First-principles data

| compound | symmetry | functional | maximum atomic magnetic moment μ_max [Bohr magnetons] | saturation magnetic polarisation Js [T] | magnetic energy difference ΔE = E_other − EFM (lowest-energy other order) [meV per magnetic atom] |
|---|---|---|---|---|---|
| barium manganese iron oxide Ba₂MnFeO₅ | Aem2, no. 39 | r2SCAN meta-GGA | 3.60 | 0.00 | -149 |